Simulation summary

| Crystal | Symmetry | Functional | Remark | Result |
|---|---|---|---|---|
| ErAgTe2 | P-421m, No. 113 | r²SCAN+rVV10 | - | root-mean-square displacement of silver along the c axis at 298 K 0.158 Å; root mean square atomic displacement (Ag, ⊥ c, 298 K) 0.156 Å; root-mean-square displacement of erbium along the c axis at 298 K 0.104 Å; root mean square atomic displacement (Er, ⊥ c, 298 K) 0.106 Å; root-mean-square displacement of tellurium along the c axis at 298 K 0.106 Å; root mean square atomic displacement (Te, ⊥ c, 298 K) 0.108 Å |
| Ru4Al3B2 | P4/mmm | DFT-r2SCAN | - | pressure coefficient dω/dp of the highest optical phonon 2.6 cm-1/GPa; Gruneisen parameter of the highest phonon mode 0.96; incompressibility 240 GPa |
| Y2Se2S | Immm, No. 71 | r²SCAN+rVV10 | - | average on-site force constant of Y 129 N/m; average on-site force constant of Se 105 N/m; average on-site force constant of S 92 N/m |
| ZnVSF5 | P-1 | r²SCAN+U | without LO-TO splitting | maximum zone-center phonon frequency (no LO-TO splitting) 631 1/cm |